DFT results

Task: estimate the PET-OMat-S (machine-learned potential) result for Sn2Si6C2Ge5P (P1) (close pair).
Answer: energy change ΔE on forming the pair from isolated defects 0.151 eV

Task: estimate the DFT-r2SCAN result for W$_9$Mo$_2$Si$_{16}$ (#1) (close pair) (remark: doubtful).
Answer: energy change ΔE on forming the pair from isolated defects -1.833 eV

Q: What does PET-OMat-S (machine-learned potential) give for Hf7PdN8 (Cm) (close pair)?
A: The energy change ΔE on forming the pair from isolated defects is -0.368 eV.

Q: What does MACE-MPA-0+D3(BJ) (machine-learned potential) give for Hg2Zn6Se5STe2 (P1) (far pair)?
A: The energy change ΔE on forming the pair from isolated defects is -0.107 eV.

Task: estimate the GAM result for Ga$_3$Al$_{10}$Zn$_2$P$_6$As$_9$ (#8) (far pair) (remark: doubtful: it includes the strain energy of another functional's geometry).
Answer: energy change ΔE on forming the pair from isolated defects 0.013 eV

Task: estimate the DFT-HSE06 result for HfIn$_7$Bi$_8$ (#5) (close pair) (remark: doubtful: it includes the strain energy of another functional's geometry).
Answer: energy change ΔE on forming the pair from isolated defects 0.309 eV

Q: What does r2SCAN+SOC give for Pd$_2$Au$_{16}$In$_9$ (#8) (far pair) (remark: doubtful: it includes the strain energy of another functional's geometry)?
A: The energy change ΔE on forming the pair from isolated defects is -0.033 eV.

Task: estimate the OFR2 result for Ru$_5$PdGa$_5$Pb (#1) (far pair) (remark: doubtful: it includes the strain energy of another functional's geometry).
Answer: energy change ΔE on forming the pair from isolated defects -0.067 eV

Task: estimate the BEEF-vdW result for Sr$_8$Cu$_7$Pd (#187) (far pair) (remark: doubtful: it includes the strain energy of another functional's geometry).
Answer: energy change ΔE on forming the pair from isolated defects 0.047 eV

Q: What does DFT-r2SCAN give for Cd$_6$SnSi$_5$P$_9$As$_3$ (#1) (far pair)?
A: The energy change ΔE on forming the pair from isolated defects is -0.037 eV.

Task: estimate the DFT-r2SCAN result for Ga7SeN8 (Cm) (far pair).
Answer: energy change ΔE on forming the pair from isolated defects -0.604 eV

Task: estimate the DFT-r2SCAN result for Fe$_8$Co$_2$Ni$_5$Pt (#12) (far pair) (remark: doubtful: the cell, or its vacuum, may be too small for this result).
Answer: energy change ΔE on forming the pair from isolated defects -0.013 eV